Computed values

crystal, space group, system, functional, remark, result
clean m-WO3(001), -, "etch step Br2(g) → Br (on 1 O) + Br (on 1 W) (Br2 breaking its Br-Br bond), 1.08 nm² surface cell", r2SCAN+rVV10, -, change in zero-point energy from the adsorbed state to the transition state -0.01 eV; ZPVE correction to the saddle-point energy relative to isolated reactants 0.01 eV; zero-point correction to the adsorption energy before reaction 0.02 eV; ZPE(product) − ZPE(separated reactants) 0.03 eV
Si0.5Ge0.5(100)-(2 × 1) with singly H-capped dimer atoms and 6.5 × 10¹⁴ cm⁻² of added O, -, "recoil ejection of SiHO2 from the surface, kick along the outward normal to the group SiHO2 as a whole with ligands that it shared with its neighbours, which has 1 Si-O, 1 O-Ge and 1 O-Si bonds to the surface and whose Si lies 1.21 Å below the highest atom, 1.22 nm² cell at 0 K, one trajectory after a recoil of 16.16 eV", r2SCAN molecular dynamics, -, magnetic moment summed over the atomic spheres of the SiHO2 at 7.74 fs 0.00 μB; magnetic moment summed over the atomic spheres of the SiHO2 at 16.42 fs 0.00 μB; magnetic moment summed over the atomic spheres of the SiHO2 at 26.92 fs 0.00 μB; magnetic moment summed over the atomic spheres of the SiHO2 at 38.92 fs 0.00 μB; magnetic moment summed over the atomic spheres of the SiHO2 at 52.79 fs 0.00 μB; magnetic moment summed over the atomic spheres of the SiHO2 at 68.34 fs 0.00 μB
bare AlN(10-10), -, "ordered monolayer of the carboxylic acid C12H25NO2 (R-COOH → RCOO* + H*, R = 11-aminoundecyl, H* on a surface anion), 4.32 molecules per nm², 2 per cell", optB88-vdW on rev-vdW-DF2 geometries, not checked against measurements, "ΔE_rxn per molecule (vs uncoated surface + gas, negative if favourable) -5.40 eV"
α-cristobalite SiO2(101) terminated by 4.9 non-geminal single silanol groups per nm², -, "reaction O-H* + Co(acac)3 → O-Co(acac)2* + Hacac (first ligand exchange), 1.63 nm² surface cell", HSE06-D3(BJ)//r2SCAN+rVV10, r2SCAN+rVV10 missed its lab check on barriers; the saddle may be that of another motion, "overall reaction barrier, maximum energy rise from any state to a subsequent state, including product desorption 1.58 eV"
cubic SrTiO3 (Pm-3m) doped with Zr on 12.5% of the Ti sites (2.1×10²¹ cm⁻³), -, "neutral dopants in a periodic supercell, undoped r2SCAN lattice parameters, without SOC", LAK on r2SCAN geometries, the same calculation in HSE06 missed its lab check; forms that distort the whole host were lower, calculated ΔEg on doping (host-like band edges) 0.110 eV
α-Al2O3, R-3c, "F on O's site next to F on O's site, charge -1, spin 1/2, about C1 symmetry, nucleus: Al with 1 F at 1.89 Å and 2 O at 1.89 to 1.93 Å, with the most spin", DD-PBE0 on HSE06 geometries, this charge is never the stable one; the isotropic part lacks core polarization, isotropic ²⁷Al HFCC 4.64 MHz; ²⁷Al dipolar hyperfine coupling b (A∥ = a_iso + 2b) 34.2 MHz
clean m-ZrO2(-111), -, "C atom (bonded to 3 H and O) of intact adsorbed SiMe3(OMe), θ = 0.75 nm⁻²", HSE06 ΔSCF on r2SCAN+rVV10 geometries, "not checked against measurements; at best metastable, as a reacted form is lower", ΔBE(C 1s) referenced to C with 3 H neighbors and one O neighbor in gaseous SiMe3(OMe) -0.19 eV
Ti substituting for Sc at the coincidence interface of Al3Sc(111) with Ti-terminated TiN(111), -, "solute on an Sc site, 1.3 Å from the interface, 0.87 nm²/solute, 1:4 matched surface cells, rotated 0°, TiN strained by -3.4%/-3.4%", DFT-r2SCAN, "not checked against measurements; an idealized interface, with no sites tried inside the TiN", "bulk-to-segregation-site energy difference for the solute, substitutional in bulk Al3Sc as reference (negative = exothermic segregation) -0.30 eV"
nickel monoaluminide, "Pm-3m, #221", "unsupported (110) film with a thickness of 5.06 nm, made, 25-layer slab", RPBE on rescaled r2SCAN geometries, not checked against measurements, per-atom excess energy E_exc vs. bulk (0 K) 0.043 eV atom⁻¹; (E − E_bulk)/A at 0 K (A the nominal surface area) 1.44 J m⁻²
wurtzite gallium nitride, "P63mc, #186", "B_Ga-Be_i associate, global-minimum configuration found for each charge state", DD-r2SCAN, not checked against measurements, "relaxation volume ΔV_rel of the 0 charge state 3.5 Å³; dE_f/dε for biaxial strain in the (001) plane, tension positive, q = 0 -189 meV/%; dE_f/dε for uniaxial stress ∥ [100] (ε > 0 in tension, q = 0, min. over orientations) -161 meV/%; dE_f/dε for uniaxial stress ∥ [100] (ε > 0 in tension, q = 0, max. over orientations) 131 meV/%"
the first transition state in the aqueous cleavage of the Si-O bond of Si(C(CH3)3)(OH)2-OSiH3 (a cluster model of a low-k film or a silane's monolayer) by acid hydrolysis with H3O⁺, -, "3 further explicit waters, etchant at 1 mol/L, associative path; at this point: Si-O forms and 2 H transfers", B3LYP-D4/C-PCM, -, Si–O distance to the leaving group 1.815 Å; magnitude of the imaginary vibrational frequency 209 cm⁻¹; length of the forming Si–O bond 2.081 Å; angle between the forming bond and the leaving-group bond 167 deg
cubic indium oxide, -, "Zr_In-V_In associate, charge -1, spin 1/2, on the In site with 6 O at a mean 2.18 Å and the In site with 6 O at a mean 2.19 Å, about C1 symmetry, nucleus: O with 4 In at 2.14 to 2.27 Å, 2.67 Å from the atom with the most spin", DFT-HSE06, this charge is never the stable one, ¹⁷O A_iso -3.78 MHz; anisotropic part b of the ¹⁷O hyperfine interaction (A∥ = a_iso + 2b) -7.40 MHz; e²qQ/h for ¹⁷O 1.66 MHz; EFG asymmetry parameter η 0.83; spin density integrated over the atom's Voronoi cell 0.038 electrons; s-projected spin magnetization within the atom's PAW sphere 0.001 electrons